Calculated properties

* Ba2Ni2Cu (Immm, #71): r2SCAN Ni–Ni nearest-neighbor distance 2.32 Å, closest Ni–Cu contact distance 2.48 Å, closest Ba–Ni contact distance 3.20 Å
* Y2ZnCrO6 (P-1): r2SCAN+U closest Cr–O contact distance 1.88 Å, closest Zn–O contact distance 2.01 Å, closest Y–O contact distance 2.22 Å
* MoRh2Pt6 (P42/mnm): r2SCAN closest Rh–Pt contact distance 2.67 Å, closest Mo–Rh contact distance 2.70 Å, closest Mo–Pt contact distance 2.72 Å
* C24H24N4O4Si (P-1, #2): r2SCAN+rVV10 closest H–C contact distance 1.08 Å, closest C–O contact distance 1.19 Å, closest N–C contact distance 1.19 Å, closest Si–O contact distance 1.76 Å
* Na2Mg2F7 (Fd-3m, #227): r2SCAN closest Mg–F contact distance 1.96 Å, closest Na–F contact distance 2.22 Å
* Cr2Th3N6 (I4/mmm, #139): r2SCAN closest Cr–N contact distance 1.94 Å, closest Th–N contact distance 2.33 Å
* LaSc2Pt2 (I4/mmm, #139): r2SCAN closest Sc–Pt contact distance 2.70 Å, closest La–Pt contact distance 3.42 Å
* Nb5C2 (C2/c, #15): r2SCAN closest Nb–C contact distance 2.17 Å
* ScTi2Ni9 (P4/mmm, #123): r2SCAN closest Ti–Ni contact distance 2.49 Å, Ni–Ni nearest-neighbor distance 2.51 Å, closest Sc–Ni contact distance 2.55 Å
* WP2O7 (P2_1, #4): r2SCAN+U closest P–O contact distance 1.49 Å, closest W–O contact distance 1.99 Å
* SrCa3Ga4 (P4/mmm, #123): r2SCAN closest Ca–Ga contact distance 3.12 Å, closest Sr–Ga contact distance 3.31 Å
* FrKSb3 (Fmmm, #69): r2SCAN+rVV10 Sb–Sb nearest-neighbor distance 2.78 Å, closest K–Sb contact distance 3.69 Å, closest Fr–Sb contact distance 3.96 Å
* Sr3Pt7Ag2 (R-3m, #166): r2SCAN Pt–Pt nearest-neighbor distance 2.74 Å, closest Pt–Ag contact distance 2.77 Å, closest Sr–Pt contact distance 3.15 Å, closest Sr–Ag contact distance 3.18 Å
* HoZn3 (Pnma, #62): r2SCAN Zn–Zn nearest-neighbor distance 2.54 Å, closest Ho–Zn contact distance 2.95 Å
* MgPt6Al8 (R-3, #148): r2SCAN closest Pt–Al contact distance 2.49 Å, closest Mg–Pt contact distance 2.65 Å
* CaErO(BO3) (Pnma): r2SCAN closest B–O contact distance 1.38 Å, closest Er–O contact distance 2.17 Å, closest Ca–O contact distance 2.23 Å
* La3PtGe (Pnma, #62): r2SCAN closest La–Pt contact distance 2.98 Å, closest La–Ge contact distance 3.14 Å
* Sr3Ga2Ge4 (C2/m, #12): r2SCAN closest Ga–Ge contact distance 2.51 Å, closest Sr–Ga contact distance 3.20 Å, closest Sr–Ge contact distance 3.20 Å
* K2PdVSe4 (Fddd, #70): r2SCAN+rVV10 closest V–Se contact distance 2.31 Å, closest Pd–Se contact distance 2.47 Å, closest K–Se contact distance 3.35 Å
* LaFeNi2 (R-3m, #166): r2SCAN closest Fe–Ni contact distance 2.40 Å, closest La–Ni contact distance 2.85 Å
* RbLiGd2S4 (Cmcm): r2SCAN closest Li–S contact distance 2.37 Å, closest Gd–S contact distance 2.75 Å, closest Rb–S contact distance 3.28 Å
* C12H12Br3N2Sb (P-1, #2): r2SCAN+rVV10 closest H–C contact distance 1.08 Å, closest N–C contact distance 1.34 Å, C–C nearest-neighbor distance 1.38 Å, closest N–Sb contact distance 2.42 Å, closest Sb–Br contact distance 2.61 Å, closest H–Br contact distance 2.87 Å
* Ba4Ca5 (I4/mmm, #139): r2SCAN Ca–Ca nearest-neighbor distance 3.95 Å, closest Ba–Ca contact distance 4.03 Å
* TbTmO2(OH)2 (Pm): r2SCAN closest O–H contact distance 0.96 Å, closest Tm–O contact distance 2.23 Å, closest Tb–O contact distance 2.27 Å
* Y6SiP2Te3 (C2/m): r2SCAN+rVV10 closest Y–P contact distance 2.80 Å, closest Y–Si contact distance 2.83 Å, closest Y–Te contact distance 3.11 Å
* Ca3Pd7Zn2 (R-3m): r2SCAN closest Pd–Zn contact distance 2.55 Å, Pd–Pd nearest-neighbor distance 2.71 Å, closest Ca–Pd contact distance 3.14 Å, closest Ca–Zn contact distance 3.17 Å
* NaTlNpS3 (P21/m): r2SCAN+rVV10 closest Np–S contact distance 2.61 Å, closest Na–S contact distance 2.84 Å, closest Tl–S contact distance 2.99 Å
* Hf3ZrSn2C2 (P3m1): r2SCAN closest Hf–C contact distance 2.27 Å, closest Zr–C contact distance 2.32 Å, closest Hf–Sn contact distance 3.06 Å
* NaCuPdF6 (P4_2nm, #102): r2SCAN+U closest Cu–F contact distance 1.90 Å, closest Pd–F contact distance 1.93 Å, closest Na–F contact distance 2.12 Å
* La4FeBi2 (I4/mmm, #139): r2SCAN+rVV10 closest La–Fe contact distance 2.48 Å, closest La–Bi contact distance 3.36 Å
* V9O22 (P1): r2SCAN+U closest V–O contact distance 1.56 Å
* FrLiSe (P4/nmm, #129): r2SCAN+rVV10 closest Li–Se contact distance 2.68 Å, closest Fr–Se contact distance 3.62 Å